Calculated properties

amorphous 1:1:2 indium-gallium-zinc oxide, O atom (bonded to 1 In and 3 Zn at 1.85 to 2.24 Å), quenched structure 1, no defects | HSE06 on r²SCAN geometries (remark: such values missed their lab check; a learned potential made the glass; the sign means little, as η is near 1) | oxygen-17 quadrupolar coupling C_Q: -2.42 MHz
amorphous In-Ga-Zn oxide (In:Ga:Zn = 2:2:1), O atom (bonded to 1 In, 1 Ga and 1 Zn at 1.82 to 2.20 Å), defect-free, quenched sample 1 | LAK on r²SCAN geometries (remark: such values missed their lab check; a learned potential made the glass) | oxygen-17 quadrupolar coupling C_Q: -3.36 MHz
amorphous form of InGaZnO₄, O atom (bonded to 3 In; 3.77 Å from the defect) at interstitial H (charge -1; as a hydroxyl; nearest metals Ga at 2.3 Å, In at 2.8 Å, In at 2.9 Å, In at 3.2 Å and In at 3.3 Å) | LAK on r²SCAN geometries (remark: such values missed their lab check; a learned potential made the glass; it may ionize in a larger cell; metals trap two of the electrons, and in HSE06 such forms are almost never as stable as charge +1) | oxygen-17 quadrupolar coupling C_Q: 4.43 MHz
a-InGaO (In:Ga = 1:5), O atom (bonded to 3 Ga; 3.47 Å from the defect) at an O vacancy (charge +2; the missing O was bonded to 3 Ga; nearest metals Ga at 1.7 Å, Ga at 2.1 Å, Ga at 2.2 Å, Ga at 2.4 Å and Ga at 3.2 Å) | DFT-r2SCAN (remark: such values missed their lab check; a learned potential made the glass) | oxygen-17 quadrupolar coupling C_Q: 4.83 MHz | electric field gradient asymmetry parameter: 0.79
a-InZnO (In:Zn = 1:3), O atom (bonded to 4 Zn; 3.18 Å from the defect) at an O vacancy holding one H (charge +1; as H on metal; the missing O was bonded to 1 In and 3 Zn; nearest metals Zn at 1.9 Å, Zn at 1.9 Å, Zn at 2.5 Å, In at 2.7 Å and In at 3.3 Å) | LAK on r²SCAN geometries (remark: such values missed their lab check; a learned potential made the glass; the structure isn't a minimum in HSE06) | oxygen-17 quadrupolar coupling C_Q: 2.48 MHz
amorphous 1:2:1 indium-gallium-zinc oxide, O atom (bonded to 3 Ga; 2.88 Å from the defect) at an O vacancy (charge +2; the missing O was bonded to 1 In and 2 Ga; nearest metals In at 1.8 Å, Ga at 2.1 Å, Ga at 2.9 Å, Zn at 3.2 Å and Ga at 3.3 Å) | HSE06 on r²SCAN geometries (remark: such values missed their lab check; a learned potential made the glass) | oxygen-17 quadrupolar coupling C_Q: 3.47 MHz
amorphous 3:1:1 indium-gallium-zinc oxide, O atom (bonded to 2 In and 1 Ga; 3.21 Å from the defect) at an O vacancy (charge 0; the missing O was bonded to 2 In, 1 Ga and 1 Zn; nearest metals In at 1.4 Å, Ga at 1.7 Å, Zn at 2.5 Å, In at 2.5 Å and In at 3.7 Å) | DFT-r2SCAN (remark: such values missed their lab check; a learned potential made the glass) | oxygen-17 quadrupolar coupling C_Q: 4.44 MHz | electric field gradient asymmetry parameter: 0.87
amorphous 2:1:1 indium-gallium-zinc oxide, O atom (bonded to 1 In, 1 Ga and 1 Zn; 2.22 Å from the defect) at an O vacancy (charge +2; the missing O was bonded to 3 In and 1 Zn; nearest metals In at 2.1 Å, In at 2.4 Å, Zn at 2.5 Å, In at 2.8 Å and Zn at 3.1 Å) | LAK on r²SCAN geometries (remark: such values missed their lab check; a learned potential made the glass; includes a lasting rearrangement of the glass) | oxygen-17 quadrupolar coupling C_Q: 4.65 MHz
a-InGaO (In:Ga = 1:2), O atom (bonded to 2 In and 2 Ga; 2.91 Å from the defect) at an O vacancy holding one H (charge -1; as H on metal; the missing O was bonded to 2 In and 2 Ga; nearest metals Ga at 1.9 Å, Ga at 2.4 Å, In at 2.5 Å, In at 2.6 Å and In at 2.7 Å) | DFT-r2SCAN (remark: such values missed their lab check; a learned potential made the glass; metals trap two of the electrons, and in HSE06 such forms are almost never as stable as charge +1) | oxygen-17 quadrupolar coupling C_Q: -2.98 MHz | electric field gradient asymmetry parameter: 0.21
amorphous In-Ga-Zn oxide (In:Ga:Zn = 1:1:4), O atom (bonded to 4 Zn at 1.89 to 2.08 Å), defect-free, quenched sample 4 | HSE06 on r²SCAN geometries (remark: such values missed their lab check; a learned potential made the glass) | oxygen-17 quadrupolar coupling C_Q: 2.15 MHz
a-InGaO (In:Ga = 1:1), O atom (bonded to 3 In and 1 Ga at 1.91 to 2.34 Å), quenched structure 3, no defects | r²SCAN with semicore states (remark: such values missed their lab check; a learned potential made the glass) | oxygen-17 quadrupolar coupling C_Q: -2.00 MHz
amorphous 1:3:2 indium-gallium-zinc oxide, O atom (bonded to 2 Ga and 1 Zn; 2.74 Å from the defect) at an O vacancy (charge 0; the missing O was bonded to 1 In and 3 Ga; nearest metals Ga at 1.4 Å, Ga at 1.5 Å, Ga at 2.4 Å, In at 2.4 Å and Ga at 3.2 Å) | DFT-r2SCAN (remark: such values missed their lab check; a learned potential made the glass) | oxygen-17 quadrupolar coupling C_Q: -5.83 MHz | electric field gradient asymmetry parameter: 0.74
amorphous Ga2O3, O atom (bonded to 3 Ga; 2.92 Å from the defect) at an O vacancy holding one H (charge +1; as H on metal; the missing O was bonded to 3 Ga; nearest metals Ga at 1.8 Å, Ga at 2.0 Å, Ga at 2.3 Å, Ga at 3.1 Å and Ga at 3.2 Å) | HSE06 on r²SCAN geometries (remark: such values missed their lab check; a learned potential made the glass) | oxygen-17 quadrupolar coupling C_Q: 5.65 MHz
amorphous 3:2:1 indium-gallium-zinc oxide, O atom (bonded to 1 In, 2 Ga and 1 Zn; 3.18 Å from the defect) at an O vacancy (charge 0; the missing O was bonded to 2 In and 2 Ga; nearest metals In at 1.9 Å, Ga at 2.2 Å, In at 2.3 Å, Ga at 2.4 Å and In at 2.9 Å) | HSE06 on r²SCAN geometries (remark: such values missed their lab check; a learned potential made the glass) | oxygen-17 quadrupolar coupling C_Q: 3.26 MHz
amorphous 5:1:6 indium-gallium-zinc oxide, O atom (bonded to 1 In and 3 Zn; 3.69 Å from the defect) at an O vacancy (charge +2; the missing O was bonded to 4 In; nearest metals In at 1.8 Å, In at 2.2 Å, In at 2.2 Å, In at 2.8 Å and In at 3.6 Å) | HSE06 on r²SCAN geometries (remark: such values missed their lab check; a learned potential made the glass; includes a lasting rearrangement of the glass; the sign means little, as η is near 1) | oxygen-17 quadrupolar coupling C_Q: 2.04 MHz
amorphous In-Ga-Zn oxide (In:Ga:Zn = 3:1:2), O atom (bonded to 1 In, 1 Ga and 1 Zn at 1.82 to 2.13 Å), defect-free, quenched sample 2 | LAK on r²SCAN geometries (remark: such values missed their lab check; a learned potential made the glass) | oxygen-17 quadrupolar coupling C_Q: 4.66 MHz
amorphous 5:1:3 indium-gallium-zinc oxide, O atom (bonded to 1 In, 1 Ga and 1 Zn at 1.88 to 2.11 Å), quenched structure 3, no defects | LAK on r²SCAN geometries (remark: such values missed their lab check; a learned potential made the glass) | oxygen-17 quadrupolar coupling C_Q: 5.25 MHz
a-InZnO (In:Zn = 1:1), O atom (bonded to 2 In and 1 Zn at 1.93 to 2.11 Å), quenched structure 3, no defects | DFT-r2SCAN (remark: such values missed their lab check; a learned potential made the glass) | oxygen-17 quadrupolar coupling C_Q: 4.29 MHz | electric field gradient asymmetry parameter: 0.45
amorphous In2O3, O atom (bonded to 4 In; 3.57 Å from the defect) at interstitial H (charge -1; as H on metal; nearest metals In at 1.9 Å, In at 2.0 Å, In at 2.9 Å, In at 3.0 Å and In at 3.2 Å) | DFT-r2SCAN (remark: such values missed their lab check; a learned potential made the glass; usually not the lowest form at this charge) | oxygen-17 quadrupolar coupling C_Q: 2.78 MHz | electric field gradient asymmetry parameter: 0.22
amorphous In-Ga oxide (In:Ga = 3:1), O atom (bonded to 2 In and 1 Ga; to 3 In and 1 Ga without the defect; 2.47 Å from the defect) at an O vacancy (charge +2; the missing O was bonded to 3 In and 1 Ga; nearest metals In at 2.2 Å, Ga at 2.3 Å, In at 2.3 Å, In at 2.8 Å and Ga at 3.1 Å) | LAK on r²SCAN geometries (remark: such values missed their lab check; a learned potential made the glass) | oxygen-17 quadrupolar coupling C_Q: 5.07 MHz
amorphous 2:1:2 indium-gallium-zinc oxide, O atom (bonded to 3 In and 1 Ga; to 2 In and 1 Ga without the defect; 3.31 Å from the defect) at an O vacancy holding two H (charge 0; as two H on metals; the missing O was bonded to 2 In, 1 Ga and 1 Zn; nearest metals Zn at 1.9 Å, In at 2.2 Å, Ga at 2.3 Å, In at 2.6 Å and Zn at 3.1 Å) | DFT-r2SCAN (remark: such values missed their lab check; a learned potential made the glass; includes a lasting rearrangement of the glass) | oxygen-17 quadrupolar coupling C_Q: 4.54 MHz | electric field gradient asymmetry parameter: 0.57
amorphous In-Ga-Zn oxide (In:Ga:Zn = 4:1:1), O atom (bonded to 4 In; 2.86 Å from the defect) at an O vacancy (charge +2; the missing O was bonded to 3 In and 1 Zn; nearest metals Zn at 2.1 Å, In at 2.4 Å, In at 2.7 Å, In at 2.8 Å and Ga at 3.2 Å) | HSE06 on r²SCAN geometries (remark: such values missed their lab check; a learned potential made the glass; includes a lasting rearrangement of the glass) | oxygen-17 quadrupolar coupling C_Q: -1.01 MHz